With SevenNet-l3i5 (machine-learned potential), we obtain for P$_\text{Te}$ (next to 3 Cd and 1 Mg) in trigonal MgCd$_5$Se$_3$Te$_3$ (space group No. 156) (1-in-9 replacement) a substitutional energy of 0.98 eV.
With PBE0@PBE, we obtain for hexagonal ordered Mg$_{0.5}$Zn$_{0.5}$Se(10-10) surface (space group No. 186) (10.8 Å thick layer) an E$_{vac}$ − E$_{CBM}$ of 3.44 eV.
With DFT-PBE, we obtain for the (010) surface of Ta3Nb2C5 (space group Immm) (4.4 Å film) a theoretical energy gap of 0.00 eV.
With DFT-r2SCAN, we obtain for cubic TiFe(110) surface (space group No. 221) (10.3 Å thick layer) (remark: doubtful) a mean density of states in a window of roughly ±0.2 eV centred on E$_F$ of 0.673 states/eV per atom.
Experimentally, GaSe (phase not stated) has an electron affinity of 3.35 eV. With HSE06@PBE, we obtain for a 2D sheet of beta-GaSe (number of layers: 3) an E$_{vac}$ − E$_{CBM}$ of 3.72 eV.
With DFT-PBEsol, we obtain for B2 YCu(110) surface (14.5 Å thick layer) an average nearest-neighbor distance ⟨d$_{NN}$⟩ of 2.835 Å, a slab thickness d between the centres of the outermost atoms of 12.27 Å and a shortest interatomic contact of 2.785 Å.
With MACE-MPA-0 (machine-learned potential), we obtain for H$_\text{i}^{0}$ in tetragonal BeNi (space group No. 123) (in-plane strain: -0.8% biaxial, plane: (001), cell size: 32 atoms, μ_Be at the Be-rich limit) a defect formation enthalpy ΔH$_f$ of 0.54 eV.
With DFT (LDA), we obtain for monoclinic Sn$_2$CdSeTe$_2$(010) surface (space group No. 11) (6.6 Å thick layer) an E$_{vac}$ − E$_{CBM}$ of 4.67 eV.